Crystal & Space group & Case & Functional & Remark & Result & observed \\
\hline
Heusler SnCo2Mn & - & W atom occupying a Mn lattice site (W_Mn), 1/8 substitution & r2SCAN & - & a-axis length 5.975 angstrom; average bond length at the dopant site (8 nearest neighbors) 2.537 angstrom; change in average atomic volume 1.252 % & - \\
MoWS3Se & P-3m1, no. 164 & Br atom occupying a S lattice site (Br_S) (site 2 of 3), 1/18 substitution & r2SCAN+D3(BJ) & - & a-axis length 3.202 angstrom; lattice parameter c 25.25 angstrom; average bond length at the dopant site (3 nearest neighbors) 2.631 angstrom; change in average atomic volume 0.799 % & - \\
Zn3Hg3Cd2S8 & P-4, no. 81 & Bi atom occupying a Cd lattice site (Bi_Cd) (site 1 of 2), 1/4 substitution & r2SCAN & - & a-axis length 5.767 angstrom; lattice parameter c 11.49 angstrom; average bond length at the dopant site (4 nearest neighbors) 2.711 angstrom; change in average atomic volume 2.865 % & - \\
InAl3P3Sb & R3m & - & r2SCAN & - & a-axis length 4.067 angstrom; lattice parameter c 40.01 angstrom & - \\
Al2Co3Ta & P4/mmm, no. 123 & - & r2SCAN & - & a-axis length 2.786 angstrom; lattice parameter c 9.363 angstrom; D_calc 9.411 g cm⁻³; average nearest-neighbor distance 2.477 angstrom; Co–neighbour distance averaged over the 8 closest atoms 2.516 angstrom & - \\
ZnNi3Ta2 & P63/mmc, no. 194 & Mo atom occupying a Ta lattice site (Mo_Ta), 1/12 substitution & r2SCAN & - & a-axis length 4.841 angstrom; lattice parameter c 7.679 angstrom; average bond length at the dopant site (16 nearest neighbors) 2.826 angstrom; change in average atomic volume -0.418 % & - \\
PbPdYb & P-62m, no. 189 & Au atom occupying a Pd lattice site (Au_Pd) (next to 3 Pb and 6 Yb), Au doping level: 5.56% & r2SCAN & - & a-axis length 7.880 angstrom; lattice parameter c 3.813 angstrom; average bond length at the dopant site (9 nearest neighbors) 3.061 angstrom; change in average atomic volume 0.449 % & - \\
chalcopyrite AlAgS2 & - & - & PBEsol & - & a-axis length 5.628 angstrom; lattice parameter c 10.45 angstrom & a = 5.707, c = 10.28 Å (chalcopyrite, 298 K) \\
WNbTa2C4 & P4mm, no. 99 & - & r2SCAN & - & a-axis length 3.143 angstrom; lattice parameter c 8.865 angstrom; D_calc 13.02 g cm⁻³; average nearest-neighbor distance 2.199 angstrom; closest atom–atom distance 2.183 angstrom & - \\
AlN & P42/mnm, no. 136 & In atom occupying an Al lattice site (In_Al), 1/32 substitution & HSE06 & - & a-axis length 5.305 angstrom; lattice parameter c 3.110 angstrom; average bond length at the dopant site (4 nearest neighbors) 2.100 angstrom; change in average atomic volume 1.317 % & - \\
Hf5Si4 & P41212 & Sb substituting for Si (site 1 of 2), 1 in 16 & r2SCAN & - & a-axis length 7.069 angstrom; lattice parameter c 12.91 angstrom; average bond length at the dopant site (9 nearest neighbors) 2.849 angstrom; change in average atomic volume 1.522 % & - \\
CsAu3S2 & P-3m1 & P substituting for S, 1 in 12 & HSE06 & - & a-axis length 6.469 angstrom; lattice parameter c 5.562 angstrom; average bond length at the dopant site (3 nearest neighbors) 2.268 angstrom; change in average atomic volume 1.604 % & - \\
AgMgRbTe2 & - & (100) slab, ≈9-Å-thick layer & PBEsol & - & a-axis length 4.482 angstrom; b 15.31 angstrom; average nearest-neighbor distance 2.917 angstrom; thickness between the outermost atoms 10.08 angstrom & - \\
Si7C4Ge3 & R3, no. 146 & - & r2SCAN & - & a-axis length 9.053 angstrom; lattice parameter c 8.429 angstrom & - \\
HfV2MgO6 & R3, no. 146 & - & r2SCAN & - & a-axis length 5.158 angstrom; lattice parameter c 13.94 angstrom & - \\
Co4MnTi & F-43m, no. 216 & Cu atom occupying a Co lattice site (Cu_Co), 1/16 substitution & r2SCAN & doubtful & a-axis length 6.658 angstrom; average bond length at the dopant site (6 nearest neighbors) 2.383 angstrom; change in average atomic volume 0.601 % & - \\